DFT results

harmonic transition-state theory on r²SCAN+rVV10//rev-vdW-DF2 run on reaction step from MoO2F2* and Si(CH3)3* to MoO2F* and SiF(CH3)3* on the Mo(110) facet (remark: the same calculation in rev-vdW-DF2 missed its lab check on barriers; a lower minimum lies just before the saddle; only an estimate, as no saddle converged; further bonds break past the saddle) finished: log10 of the forward rate constant in s⁻¹ at 200 °C, per site at unit coverages = -1.5, log10 of the forward rate constant in s⁻¹ at 300 °C, per site at unit coverages = 1.2, log10 of the forward rate constant in s⁻¹ at 400 °C, per site at unit coverages = 3.0
harmonic transition-state theory on RPBE//rev-vdW-DF2 run on reaction Ru(C6H6)(chd)* → Ru(C6H6)* + chd* on Ru(0001) precovered with 1.3 chd per nm², 1.59 nm² cell, chd: 1,3-cyclohexadiene (remark: the search may have missed a lower arrangement of the layer; only an estimate, as no saddle converged; may be too fast, as any rise to the separated fragments isn't counted; the reactant is unbound in this method, so this means little) finished: log10 k_fwd (s⁻¹) at 200 °C = -22.4, log10 k_fwd (s⁻¹) at 300 °C = -16.0, log10 k_fwd (s⁻¹) at 400 °C = -11.4